With r2SCAN, we obtain for neutral V_{In} in tetragonal InSc₂S₄ (I4₁/amd) (pure-element reservoirs, 28-atom supercell) a formation energy of -0.7 eV.

Calculations on a neutral O interstitial in Ba2La4Sb3O2 (I4/mmm) (33-atom cell, from the pure elements) with r2SCAN yield a formation energy of -4.1 eV.

Calculations on neutral V_{Te} in rhombohedral CdMg₂TeO₆ (R3) (pure-element reservoirs, 40-atom supercell) with PET-OMat-S (machine-learned potential) yield a formation energy of 12.3 eV.

Calculations on neutral Caᵢ in trigonal Ca₂H₃Br (P3̄m1) (pure-element reservoirs, 54-atom supercell) with LDA (remark: doubtful: it includes the strain energy of another functional's geometry) yield a formation energy of 3.7 eV.

With AM05, we obtain for a neutral Si interstitial in Ge7Si (P-4m2) (32-atom cell, Si-rich) (remark: doubtful) a formation energy of 3.3 eV.

Calculations on neutral V_{Te} (next to 2 Cd and 2 Zn) in monoclinic ordered Cd₀.₇₅Zn₀.₂₅Se₀.₅Te₀.₅ (Pm) (pure-element reservoirs, 32-atom supercell) with PBEsol yield a formation energy of 2.6 eV.

Calculations on neutral V_{Sn} (site 3 of 3) in monoclinic Sn₃Pb₄Se₂Te₅ (Cm) (pure-element reservoirs, 42-atom supercell) with PET-OMat-S (machine-learned potential) yield a formation energy of 0.6 eV.

Calculations on neutral V_{W} in cubic W₂Ti (Fd3̄m) (Ti-rich environment, 24 atoms per supercell) with PET-OMat-S (machine-learned potential) yield a formation energy of 2.8 eV.